Formula & Space group & Case & Theory & Remark & Result \\
\hline
isolated Hf adatom on the bare GaN(10-10) surface & - & - & r2SCAN+rVV10 & a lower site may have been missed & nearest-neighbor N distance at the saddle point of the minimum-barrier hop 1.90 Å; height above the topmost atom of the clean surface at the saddle point of the lowest-barrier hop 1.67 Å; Bader charge at the saddle point for the most favorable hop 1.10 e; abs(μ_spin) on the adatom (Hirshfeld, easiest-hop saddle) 0.75 μ_B \\
perovskite (BaZrO3)_8 cell with Ga occupying 1 and Ta occupying 1 of the Zr positions & - & lowest arrangement found, stress-free, space group P4/m, pseudocubic axes a ≤ b ≤ c, single domain at 0 K and fixed strain & r2SCAN+rVV10 with PBEsol's Born charges and ε∞ & this method missed its lab check; its symmetry isn't settled & mean static relative permittivity 46.1; static dielectric constant ε_0 in the a direction 48.6; static dielectric constant along b 44.9; total (ionic + electronic) dielectric constant in the c direction 44.9 \\
reaction SiHCl3* → SiCl3* + H* on Si-terminated C54-TiSi2(111) precovered with 3.9 (Cp) per nm² & - & 1.82 nm² cell & harmonic transition-state theory on RPBE//rev-vdW-DF2 & the layer has a lower arrangement that the search missed; DFT didn't follow the whole path; the saddle is mainly another motion than the bond's breaking; may be too fast, as any rise to the separated fragments isn't counted & log10 of the reactive sticking probability at 300 °C, assuming no blocking by the layer -26.2 \\
amorphous In-Ga-Zn oxide (In:Ga:Zn = 3:2:1) & - & O atom (of a hydroxyl; neighbours Ga at 2.04 Å (which has 5 O), Zn at 2.19 Å (5 O), In at 2.21 Å (7 O); H at 0.974 Å; 0.97 Å from the defect) at interstitial H (charge +1; as a hydroxyl; nearest metals Zn at 2.3 Å, Ga at 2.4 Å, In at 2.6 Å, Ga at 3.0 Å and In at 3.0 Å) & HSE06 on r2SCAN geometries & such values missed their lab check; a learned potential made the glass & ¹⁷O QCC (C_Q) -4.95 MHz; asymmetry parameter η of the electric field gradient tensor 0.43 \\
substitutionally Al-doped w-CdS (P6₃mc), Al_Cd at 1.39% site fraction of the Cd sublattice, 2.8×10²⁰ cm⁻³ & - & periodic array of neutral dopants, at the undoped r2SCAN+rVV10 lattice, no spin-orbit coupling & r2SCAN meta-GGA & not checked against measurements & no. of mobile electrons per dopant atom 1 \\
low-density a-InGaZnO4 (ρ = 5.24 g/cm³) & - & metal atom (of those within 4 Å) whose 1s level changes most at an O vacancy (charge +2) & r2SCAN meta-GGA & such values missed their lab check; a learned potential made the glass; some sites include a lasting rearrangement of the glass & mean abs(C_Q) of ⁷¹Ga for 8 sites with Ga as that atom 32.2 MHz; minimum absolute ⁷¹Ga quadrupolar coupling constant C_Q among 8 sites where that atom is Ga 6.5 MHz; largest absolute ⁷¹Ga NQCC (C_Q) across 8 sites where that atom is Ga 61.9 MHz; 1σ variability of the ⁷¹Ga QCC magnitude (C_Q) among 8 Ga sites 19.8 MHz \\
amorphous Ga-Zn oxide (Ga:Zn = 1:5) & - & O atom (bonded to 4 Zn; 2.90 Å from the defect) at interstitial H (charge -1; as a hydroxyl; nearest metals Ga at 2.4 Å, Zn at 2.4 Å, Zn at 2.8 Å, Zn at 3.0 Å and Zn at 3.1 Å) & HSE06 on r2SCAN geometries & such values missed their lab check; a learned potential made the glass; metals trap two of the electrons, and in HSE06 such forms are almost never as stable as charge +1; includes a lasting rearrangement of the glass & ¹⁷O QCC (C_Q) 2.69 MHz \\
monoclinic HfO2 & P21/c & Nb on Hf's site next to Si on Hf's site, net spin 1 μB at charge 0 and 2 μB at charge -1, in a metastable form at charge -1 & r2SCAN meta-GGA & from an extrapolated curve; such barriers missed their lab check, and real ones can be far lower & classical activation energy for electron capture at charge 0, from the CC diagram 0.05 eV; non-radiative electron-capture barrier by Marcus theory, starting from charge state 0 0.05 eV \\
amorphous InGaO_x (In/Ga = 1/1) & - & O atom (bonded to 2 In and 1 Ga at 1.91 to 2.12 Å) (the higher in coupling of 2 such), defect-free, quenched sample 8 & LAK on r2SCAN geometries & such values missed their lab check; a learned potential made the glass; the sign means little, as η is near 1 & ¹⁷O QCC (C_Q) -3.55 MHz \\
4H-SiC with SiO2 films on its polar faces & - & O atom (bonded to 2 Si at 1.61 to 1.75 Å with an angle of 127°; 2.6 Å from the defect's centre; 0.8 Å into the amorphous SiO2 from the interface at the Si face (0001) of 4H-SiC) at a C vacancy (charge -2; 1.3 Å into the 4H-SiC from the interface at the Si face (0001) of 4H-SiC) in a stack & r2SCAN ΔSCF on HSE06 geometries & atoms' shifts narrowly missed their lab check; one small model of the interface & ΔE_B(O 1s) relative to the same atom in the defect-free system -2.10 eV \\
otherwise H-covered Si(110) & - & band of the antisymmetric B-H stretch of BH2 bonded to Ge (one mode per cell) at the reacting site after the step BH3(g) → BH2* + H* (at two bonded surface atoms (bare Ge and bare Ge)), 1.3 nm² cell & r2SCAN+rVV10 & not checked against measurements; the product may have lower forms & per-cell infrared absorption intensity for light polarized normal to the surface 1.9 km/mol \\
an extra Li atom in amorphous HfAl2O5 & - & Fermi level at mid-gap & DD-PBE0 on r2SCAN geometries & not checked against measurements; a learned potential made the glass & most stable charge state 1 e \\
V_O + H near the interface of a-HfO2 on a-InGaZn4O7 & - & 0.6 Å into the amorphous InGaZn4O7 from interface 1 & HSE06 hybrid DFT & one site in one model; the defect moves or rebonds away from this site; a lower state of another sort isn't counted; a lower structure may be missing; the passivant doesn't stay bonded at the defect; a nearby site is lower; includes a wider rearrangement of the stack; its depth differs with its charge; not checked against measurements & passivation reaction energy referenced to H2 molecules, with the Fermi level at mid-gap of amorphous InGaZn4O7 (negative = exothermic) -2.52 eV \\
tetragonal Nb4N3 & I4/mmm, tetragonal & Cr diffusion by exchange with a vacancy, on Nb's site, paired with a vacancy of Nb & RPBE on r2SCAN geometries & not checked against measurements; activation energies built on it missed their lab check & barrier to migration parallel to the (001) plane 3.13 eV; upper bound on the migration barrier for three-dimensional diffusion 3.74 eV; energy of the highest solute–vacancy exchange transition state above the lowest-energy solute–vacancy pair 1.66 eV \\
a-In–Ga–Zn–O with cation ratio In:Ga:Zn = 2:1:1 & - & In atom (bonded to 5 O; 3.14 Å from the defect) at an O vacancy with one H 3.7 Å away (charge -1; as H on metal; the missing O was bonded to 1 In, 1 Ga and 1 Zn; the metals nearest to the vacant site are In at 2.2 Å, In at 2.6 Å, Ga at 3.3 Å, Zn at 3.6 Å and Ga at 3.8 Å) & HSE06 on r2SCAN geometries & such values missed their lab check, which had only other elements; a learned potential made the glass; it may ionize in a larger cell; metals trap two of the electrons, and in HSE06 such forms are almost never as stable as charge +1; includes a lasting rearrangement of the glass & C_Q(¹¹⁵In) 321 MHz \\
trigonal Al3Ni2 & P-3m1, trigonal & Ag diffusion by exchange with a vacancy, on Ni's site, paired with a vacancy of Ni & r2SCAN meta-GGA & this method missed its lab check; the whole cell distorts, so it may depend on the cell's size; an upper bound & diffusion activation energy at constant vacancy concentration 2.75 eV \\
otherwise pristine AlN(10-10) surface & - & reaction SiH3* → SiH2* + H* (decomposition of an adsorbed fragment; the group's H moves to a surface Al atom that is three or more bonds from its site, and its Si atom bonds to a surface N atom that is two bonds from its site) at two bonded surface atoms (Al-H and N-SiH3), 1.23 nm² cell & r2SCAN+rVV10 & - & product-state change in the outward cell dipole, referenced to the surface before the step -0.19 e Å \\
tetragonal WSi2 (tungsten disilicide) & I4/mmm, tetragonal & Re dissolved, rich limits set by the pure elements or spontaneous vacancies, ignoring other compounds & optB86b-vdW on r2SCAN geometries & not checked against measurements; may not be converged with the cell's size; this route is in doubt & equilibrium E_a for interstitial diffusion from the ground-state site, W-rich 8.94 eV; equilibrium E_a for interstitial diffusion from the ground-state site, Si-rich 9.87 eV \\
the aqueous cleavage of the Si-O bond of Si(OH)3-OAl(OH)3⁻ (a cluster model of a silicate of Al) by HF with H3O⁺ & - & 3 further explicit waters, etchant at 1 mol/L, its parts already together, associative path & ωB97M-V/SMD//B3LYP-D4 & this method missed its lab check; includes the metal's uptake of water; the metal may hold too few waters; forms with a further bridge, which can be much lower, were left out & E_el(reactant complex) − E_el(separated reactants) -136.9 kJ mol⁻¹; ΔE‡_el (separated reactants → TS1, Si-F bond formation) -105.4 kJ mol⁻¹; electronic energy ΔE of the first intermediate (an adduct) with the separated reactants as zero -111.4 kJ mol⁻¹ \\
gaseous BaF & - & name: barium monofluoride & G0W0@ωB97X-D3(BJ)//ωB97X-D3(BJ) & not checked against measurements & binding energy of occupied level 1 counted down from the HOMO, degenerate levels counted once 4.9 eV; binding energy of occupied level 2 counted down from the HOMO, degenerate levels counted once 12.2 eV; binding energy of occupied level 3 counted down from the HOMO, degenerate levels counted once 12.4 eV; binding energy of occupied level 4 counted down from the HOMO, degenerate levels counted once 32.6 eV \\
unmodified aluminum (111) & - & ordered monolayer of the thiol C12H26S (R-SH → RS* + ½ H2, R = dodecyl), 4.15 molecules per nm², 2 per cell & r2SCAN+rVV10 on rev-vdW-DF2 geometries & not checked against measurements & substrate workfunction (WF) before SAM deposition 4.15 eV \\
amorphous GaZnO_x (Ga/Zn = 1/2) & - & O atom (bonded to 1 Ga and 2 Zn; 3.92 Å from the defect) at an O vacancy (charge 0; the missing O was bonded to 1 Ga and 3 Zn; nearest metals Zn at 1.6 Å, Zn at 1.7 Å, Ga at 1.8 Å, Zn at 2.3 Å and Zn at 3.5 Å) & HSE06 on r2SCAN geometries & such values missed their lab check; a learned potential made the glass & ¹⁷O QCC (C_Q) 4.83 MHz \\
In_Si defect near the interface between amorphous SiO2 and the amorphous InGaZnO4 beneath it & - & 5.8 Å into the amorphous SiO2 from interface 2, at a site bonded to 4 O & HSE06 hybrid DFT & one site in one model; a metastable level; involves a charge at which the stack's own anions bond to each other; not converged with the cell's size; this method missed its lab check; includes rebonding & ΔQ (+1/0) 21.2 amu^½ Å \\
zinc blende gallium arsenide & F-43m, cubic & W interstitial (W_i), net spin 2 μB at charge +2 and 1 μB at charge +1 & r2SCAN meta-GGA & such barriers missed their lab check, and real ones can be far lower & non-radiative electron-capture barrier by Marcus theory, starting from charge state +2 0.44 eV; Marcus barrier height for hole trapping at the defect with charge +1 0.02 eV \\
cubic indium phosphide & F-43m, cubic & complex formed by a P vacancy and a C dopant on a P site (V_P–C_P), charge +2, Cs symmetry, local vibrational mode: the highest of 3, mainly a stretch of In-C & PBEsol at r2SCAN's lattice & - & ω_harm (64-site cell, 1 k-point) 576 cm^-1 \\
surface reaction SiH3I_ads → SiH2I_ads + H_ads on NiSi(010) terminated by both Ni and Si atoms (axis convention b < a < c) & - & - & optB88-vdW//rev-vdW-DF2 & the same calculation in rev-vdW-DF2 missed its lab check; it probably has a faster way to split & activation energy (E_a) relative to the adsorbed reactant state 0.07 eV; apparent activation barrier, referenced to the gas-phase reactant -0.96 eV \\
reaction ZrCp2Cl2* + Al(N(CH3)2)2* → ZrCp2Cl* + Al(N(CH3)2)2Cl* on Al-terminated D023-ZrAl3(110) & - & - & harmonic transition-state theory on r2SCAN+rVV10//rev-vdW-DF2 & the same calculation in rev-vdW-DF2 missed its lab check on barriers & log10 of the forward rate coefficient in s⁻¹ per surface site at 200 °C, for unit coverages of the reactants 4.9; log10 of the forward rate coefficient in s⁻¹ per surface site at 300 °C, for unit coverages of the reactants 6.0; log10 of the forward rate coefficient in s⁻¹ per surface site at 400 °C, for unit coverages of the reactants 6.8; log10 of the backward rate constant in site⁻¹ s⁻¹ at 300 °C and unit coverages 1.5 \\
bixbyite yttria & - & complex formed by an Y vacancy and a F dopant on an O site (V_Y–F_O), charge -1, spin 1/2, on the Y site with 6 O at a mean 2.28 Å, about C1 symmetry, nucleus: O with 3 Y at 2.15 to 2.21 Å, 3.19 Å from the atom with the most spin & HSE06 hybrid DFT & this charge is never the stable one & p-projected spin magnetization within the atom's PAW sphere 0.021 electrons \\
isolated S adatom on the bare TaC(100) surface & - & - & RPBE & the same calculation in r2SCAN+rVV10 missed its lab check on barriers & E_a for hopping along the fast-diffusion direction 0.522 eV \\
initially bare RuAl(110), after adsorbing 4.0 O per nm² & - & 1.00 nm² cell & r2SCAN+rVV10 & a rebuilt layer, which a real surface needn't reach; r2SCAN+rVV10's magnetism here may be an artefact & ⟨q_Bader⟩ after modification, surface Al coordinated by 1 added O 2.04 e; d_bb(Al–Ru), mean over intact back bonds, before modification, surface Al bonded to 1 added O 2.571 Å; mean Al–Ru back-bond length after modification, intact back bonds of surface Al bonded to 1 added O 2.548 Å \\
silicon nitride wet-etch step in which two HF molecules cleave the Si-N bond of the model cluster Si(NH2)2(OH)-NH2 in water & - & 3 further explicit waters, etchant at 1 mol/L, its parts already together, associative path & LC-ωPBE-D3(BJ)/SMD//B3LYP-D4 & this method missed its lab check & reactant-complex free energy at 25 °C, referenced to the free reactants -16.5 kJ mol⁻¹; Gibbs free energy change at 25 °C from the separated reactants to transition state 1 (Si-F bond-forming step) -1.1 kJ mol⁻¹; relative free energy ΔG of the adduct IM1 at 25 °C (separated reactants taken as zero) -54.4 kJ mol⁻¹; TS2 free energy referenced to the free reactants (H-transfer step, T = 25 °C) -49.9 kJ mol⁻¹; second-intermediate free energy referenced to the free reactants (adduct, 25 °C) -98.3 kJ mol⁻¹; ΔG(TS3, Si–N cleavage) vs. separated reactants at 25 °C -46.4 kJ mol⁻¹ \\
cubic Ta (tantalum) & Im-3m, cubic & randomly distributed Hf_Ta substitutional defects, 3.0 per 100 lattice sites & r2SCAN on PBEsol geometries & - & density of states at the Fermi level 1.2 states/(eV atom) \\